Computed values

| compound | space group | functional | result |
|---|---|---|---|
| orthorhombic CI<sub>3</sub>F | Pnma | r²SCAN+D3(BJ) | heat of formation -0.27 eV atom⁻¹ |
| hexagonal Al<sub>6</sub>AuCuLa<sub>6</sub>Si<sub>4</sub> | P-62m | TM | density of states within about 0.4 eV of the Fermi energy 0.464 states/eV per atom |